Calculated properties

formula  system  method  remark  overall reaction energy per atom removed [eV]
NiCl₂(10-14) slab  reaction Ni* + 2 Cl* + 2 NMe3(g) → Ni vacancy + NiCl2(NMe3)2(g) at a top Ni atom (originally bonded to 5 Cl), 1.44 nm² cell  RPBE//r²SCAN+rVV10  not checked against measurements  0.24